With r2SCAN, we obtain for CdSe [P63mc] (wurtzite structure, in shear on (10-10) along [-12-10], other stresses relaxed) a strain along the plane normal under 21% shear of 2.5 %, a strain along the plane normal under 24.5% shear of 3.0 %, a strain along the plane normal under 28% shear of 3.4 %, a strain along the plane normal under 31.5% shear of 3.7 % and a strain along the plane normal under 35% shear of 3.9 %.